r2SCAN meta-GGA run on Mg6PdAu3 (P21/m) finished: computed energy gap = 0.00 eV